We ran r2SCAN+rVV10 on the etch step *Al + *OH + HCl(g) + H2O(g) → *Al-Cl + H2O(g) + H2O(g) (HCl turning OH into H2O, with H2O as the proton's relay) on hydroxylated α-Al2O3(1-102) with 4.1 terminal and 4.1 bridging OH per nm² (A_cell = 1.22 nm²) (remark: the path is probably at a poor site) and found that its length of the new Al-Cl bond in the product is 2.24 Å.